{"formula": "a CuInP2S6-type monolayer of CuGaP2Se6", "case": "uniform polarization reversal at fixed lattice, starting with the dipole pointing up, s is the path length over all atoms", "xc": "r²SCAN+rVV10", "remark": "not checked against measurements", "height of the mobile cation above the layer's middle at s = 0.26 Å [Å]": 1.00, "height of the mobile cation above the layer's middle at s = 0.52 Å [Å]": 0.75, "height of the mobile cation above the layer's middle at s = 0.77 Å [Å]": 0.50, "height of the mobile cation above the layer's middle at s = 1.02 Å [Å]": 0.27, "height of the mobile cation above the layer's middle at s = 1.29 Å [Å]": 0.00}